Calculated properties

Compound & Symmetry & Functional & Result \\
\hline
InCu$_3$ & #221 & r2SCAN & density of states within about 0.2 eV of the Fermi energy 0.281 states/eV per atom; average v$_F$ 11.75 10⁵ m/s; intraband plasma frequency ω$_p$ (isotropic average) 8.951 eV; (ρλ)_avg over directions 7.689 10⁻¹⁶ Ω m² \\
alpha-ThSi2-type lanthanum disilicide & - & r2SCAN & density of states within about 0.2 eV of the Fermi energy 0.423 states/eV per atom; intraband plasma frequency ω$_p$ (isotropic average) 4.971 eV; in-plane Drude plasma frequency 5.089 eV; c-axis Drude plasma frequency 4.726 eV; (ρλ)_avg over directions 14.63 10⁻¹⁶ Ω m²; basal-plane ρλ 13.97 10⁻¹⁶ Ω m² \\